Computed values

| compound | symmetry | case | theory | calculated band gap [eV] | measured |
|---|---|---|---|---|---|
| Zn2Sn2P3As | C2 | +1% biaxial strain in the (010) plane | HSE06@PBE | 1.29 | - |
| monoclinic VWN | Cm | - | SCAN | 0.00 | - |
| cubic BTO | - | at the lattice parameters of PbTiO₃ | HSE06 hybrid DFT | 3.16 | unstrained BaTiO3 (Pm-3m): band gap 3.41 eV (thermal gap from high-temperature equilibrium conductivity (above 600 C), conductivity minimum vs PO2) |
| CsH2SbO4 | P21 | -0.75% biaxial strain in the (001) plane | HSE06@PBE | 4.50 | - |
| 3C-aluminum nitride | - | - | HSE06@PBE | 4.62 | band gap 5.34 eV (zincblende) |
| tetragonal NbAl₂ | I4/mmm | - | DFT-LDA | 0.00 | - |
| tetragonal ordered LiFeP₀.₅As₀.₅ | P4mm | uniaxial [001] strain of -1.5% | GGA-PBE | 0.00 | - |
| AlBNSb | P3m1 | - | optB88-vdW | 0.00 | - |